{"compound": "K2O6WZr", "space_group": "P4/mmm, No. 123", "method": "PET-OMat-S (machine-learned potential)", "bulk modulus [GPa]": 146}
{"compound": "ordered Si0.25Ge0.75O2", "space_group": "C2, No. 5", "system": "[010] axis strained uniaxially by +2%", "method": "DFT-r2SCAN", "longest center-to-vertex distance in the O coordination polyhedron [angstrom]": 1.750, "mean transverse normal strain [%]": -0.353}
{"compound": "CCa3S", "space_group": "Pm-3m, No. 221", "method": "DFT-PBEsol", "softest optical mode frequency at q = 0 (negative if unstable) [cm-1]": -105.8}
{"compound": "CHg3Sc", "space_group": "Pm-3m, No. 221", "method": "DFT (LDA)", "remark": "without LO-TO splitting", "maximum zone-center phonon frequency (no LO-TO splitting) [cm-1]": 330}
{"compound": "InCuO", "space_group": "Pma2", "method": "SevenNet-0 (machine-learned potential)", "remark": "without LO-TO splitting", "maximum zone-center phonon frequency (no LO-TO splitting) [cm-1]": 659}
{"compound": "Ba2ScTaO6", "space_group": "Amm2", "method": "DFT-PBE", "remark": "doubtful", "electron effective mass [m0]": 0.74}
{"compound": "HfN4TiZr2", "space_group": "C2/m, No. 12", "method": "DFT-PBEsol", "density of states within about 0.2 eV of the Fermi energy [states/eV per atom]": 0.362}
{"compound": "CHfSiSn", "space_group": "P3m1, No. 156", "method": "MACE-MPA-0 (machine-learned potential)", "remark": "without LO-TO splitting", "maximum zone-center phonon frequency (no LO-TO splitting) [cm-1]": 713}
{"compound": "IrPd3", "space_group": "P-6m2", "method": "DFT (LDA)", "computed VBM–CBM gap [eV]": 0.0}
{"compound": "AgCu3O2", "space_group": "R-3m, No. 166", "method": "MACE-MPA-0+D3(BJ) (machine-learned potential)", "G_Hill [GPa]": 5.50, "polycrystalline Young's modulus (Hill) [GPa]": 16.17, "elastic stiffness constant C11 [GPa]": 108.7, "elastic stiffness constant C12 [GPa]": 77.84, "elastic stiffness constant C13 [GPa]": 83.27, "elastic stiffness constant C33 [GPa]": 115.0}
{"compound": "Li6MnO4", "space_group": "P6_3mc, No. 186", "method": "DFT-PBEsol", "formation enthalpy [eV atom⁻¹]": -1.7}
{"compound": "GeHfO8Si2", "space_group": "P2, No. 3", "method": "LAK", "electron effective mass [m0]": 0.52}